Computed values

Compound, Symmetry, System, Method, Remark, Result
Sr3Ag2Zn2P4, P-3m1, "(10-10) biaxial strain, ε = -2.4%", r²SCAN, -, lattice parameter c 15.02 angstrom; ρ 5.139 g cm⁻³; average nearest-neighbor distance ⟨d_NN⟩ 2.625 angstrom; smallest first-neighbour distance of silver 2.459 angstrom; longest Ag–X distance (X = first-shell neighbor) 2.478 angstrom; out-of-plane strain ε_⊥ for the (10-10) orientation 1.439 %
PbZnTe2, P4/mmm, -, r²SCAN, doubtful, lattice parameter c 13.49 angstrom
WRh2Al, P4/mmm, "(100) biaxial strain, ε = +2%", r²SCAN, -, lattice parameter c 7.115 angstrom; ρ 12.10 g cm⁻³; average nearest-neighbor distance ⟨d_NN⟩ 2.640 angstrom; smallest first-neighbour distance of tungsten 2.765 angstrom; longest W–X distance (X = first-shell neighbor) 2.878 angstrom; out-of-plane strain ε_⊥ for the (100) orientation -1.088 %
Ba2CuAgSb2, P-6m2, uniaxially strained by -2% along [11-20], r²SCAN, -, lattice parameter c 9.488 angstrom; ρ 6.282 g cm⁻³; average nearest-neighbor distance ⟨d_NN⟩ 2.997 angstrom; smallest first-neighbour distance of silver 2.714 angstrom; longest Ag–X distance (X = first-shell neighbor) 2.731 angstrom; average lateral strain 0.557 %
V5WFe4, P4/mmm, -, PBEsol, doubtful, lattice parameter c 14.17 angstrom
Mg4RhPd2Ag, R-3m, "(11-20) biaxial strain, ε = +3%", r²SCAN, -, lattice parameter c 22.61 angstrom; ρ 6.581 g cm⁻³; average nearest-neighbor distance ⟨d_NN⟩ 2.699 angstrom; smallest first-neighbour distance of silver 2.771 angstrom; longest Ag–X distance (X = first-shell neighbor) 3.271 angstrom; out-of-plane strain ε_⊥ for the (11-20) orientation -2.576 %
Ba2Au3In4Ga, P-4m2, "(100) biaxial strain, ε = -1%", r²SCAN, -, lattice parameter c 11.04 angstrom; ρ 8.876 g cm⁻³; average nearest-neighbor distance ⟨d_NN⟩ 2.926 angstrom; smallest first-neighbour distance of indium 2.725 angstrom; longest In–X distance (X = first-shell neighbor) 2.825 angstrom; out-of-plane strain ε_⊥ for the (100) orientation 0.949 %
OsSn2, I4/mcm, +1.5% uniaxial strain along [100], r²SCAN, -, lattice parameter c 5.717 angstrom; ρ 11.88 g cm⁻³; average nearest-neighbor distance ⟨d_NN⟩ 2.813 angstrom; smallest first-neighbour distance of osmium 2.813 angstrom; longest Os–X distance (X = first-shell neighbor) 2.861 angstrom; average lateral strain -0.407 %